First-principles data

crystal & symmetry & system & functional & remark & result & experimental value \\
\hline
Nb2BiCsO7 & P4/mmm & - & DFT (PBE) & - & theoretical E_g (direct) 2.078 eV & - \\
CsCl-type ruthenium aluminide & - & biaxial ε_∥ = +1%, (111) plane & DFT (PBE) & - & density of states N(E) averaged over approximately E_F ± 0.2 eV 0.807 states/eV per atom; ⟨v_F⟩ 5.472 10⁵ m/s; E_strained − E_unstrained 3.566 meV per atom; mean in-plane stress σ_∥ (positive = tensile) 3.988 GPa & - \\
WZrRb2Cl6 & P-3m1 & - & DFT (PBEsol) & without LO-TO splitting & highest phonon wavenumber at q = 0 (without LO–TO splitting) 289 cm-1 & - \\
Nb3Hf3C4 & P3m1 & - & DFT (r2SCAN) & - & theoretical E_gap 0.00 eV & - \\
FeSc3Y3Sb2 & Amm2 & - & vdW-DF-C09 & - & V/N 23.5 Å3/atom & - \\
Al2GaInAs2Sb2 & Pm & biaxial ε_∥ = -1.2%, (001) plane & SevenNet-l3i5 (machine-learned potential) & - & V/N 27.9 Å3/atom & - \\
Pd5Ca & P6/mmm & biaxial ε_∥ = -0.8%, (0001) plane & SevenNet-0 (machine-learned potential) & without LO-TO splitting & highest phonon wavenumber at q = 0 (without LO–TO splitting) 262 cm-1 & - \\
InLi5N2Te & P4/mmm & - & hybrid DFT (HSE06) & - & theoretical E_gap 1.38 eV & - \\
ordered Sn0.5Si0.5O2 & F-43m & - & DFT (PBE) & - & V/N 22.9 Å3/atom & - \\
Ni2Ge & P63/mmc & - & DFT (PBE) & doubtful: the k-mesh, or the interpolation on it, may be too coarse & density of states N(E) averaged over approximately E_F ± 0.2 eV 0.654 states/eV per atom & - \\
titanium dioxide-B & - & ε_[010] = +0.75%, uniaxial & vdW-DF-cx & - & electron band mass 2.09 m0 & unstrained TiO2 (anatase, I41/amd): electron mass 1 m_e (single crystal) \\
Mg5S4Se & R3m & - & PET-MAD-S 1.6 (machine-learned potential) & - & elastic constant C44 17.31 GPa; Poisson's ratio (Hill) 0.341; longitudinal wave velocity of the polycrystalline aggregate 5.922 km s⁻¹; transverse elastic wave velocity in the polycrystal 2.909 km s⁻¹; Debye temperature derived from elastic moduli 340.1 K & - \\
anti-Ruddlesden–Popper Ca4As2O & - & ε_[001] = +2%, uniaxial & TPSS & - & electron band mass 0.27 m0 & - \\
AlScY2O6 & P-6m2 & pressure: 1.5 GPa & DFT (PBEsol) & - & min. optical phonon freq. at Γ (imag. as negative) 102.2 cm-1; average electronic part of the relative permittivity 4.085; n_∞ (orientational average) 2.021; optical anisotropy Δn (n_e − n_o) -0.019 & - \\
HfP2S6 & Fdd2 & - & LAK & doubtful & electron band mass 1.99 m0 & - \\
Lu2NiSiS6 & P4/mmm & on the lattice of La2NiSiS6 & DFT (r2SCAN) & - & density of states N(E) averaged over approximately E_F ± 0.2 eV 0.360 states/eV per atom & - \\
ZrHf2Cr3N6 & Amm2 & pressure: 4 GPa & DFT (PBEsol) & - & longest Zr–X distance (X = first-shell neighbor) 2.307 Å; relative change in volume ΔV/V_0 -1.497 % & - \\
NiPt3Si4 & Pmc21 & biaxial ε_∥ = +1.5%, (001) plane & SevenNet-l3i5 (machine-learned potential) & - & V/N 14.8 Å3/atom & - \\
Cd3Pb2S4Se & Imm2 & biaxial ε_∥ = +0.75%, (001) plane & DFT (PBEsol) & - & longest Pb–X distance (X = first-shell neighbor) 2.909 Å; strain along the (001) plane normal -1.058 % & - \\
zinc-blende cadmium sulfide & F-43m & - & DFT (PBE) & - & theoretical E_g (direct) 1.171 eV & band gap 2.42 eV (sphalerite, 298 K) \\
Al6CuPt2 & P-3m1 & pressure: 4 GPa & DFT (PBEsol) & - & density of states N(E) averaged over approximately E_F ± 0.2 eV 0.333 states/eV per atom & - \\
barium metaplumbate & Imma & starting space group Imma & PW91 & doubtful: it includes the strain energy of another functional's geometry & relative total energy (Pm-3m phase taken as zero) -26.93 meV per atom & - \\
GeSi2O6 & C222 & ε_[001] = +2%, uniaxial & BLYP & - & theoretical E_g (direct) 4.559 eV & - \\
AlGa2N3 & Cc & (001) in-plane biaxial strain of -3%, no out-of-plane cell relaxation & vdW-DF-cx & - & electron band mass 0.23 m0 & - \\